formula & symmetry & system & functional & distance from Ca to its nearest atom (at the core, charge 0) [Å] & Löwdin charge of Ca (at the core, charge 0) [e] & Hirshfeld moment of Ca (at the core, charge 0) [μB] & distance of its best site from the core's centre (charge 0) [Å] & excess Voronoi volume of its best site in the clean core (charge 0) [%] \\
\hline
gallium(III) nitride & #186 & Ca on Ga's site at the threading screw (c-type) dislocation, b = [0001], line direction [0001], lowest-energy core found, one defect every 10.4 Å along the line & r²SCAN & 2.27 & 1.85 & 0.02 & 2.7 & 0.9 \\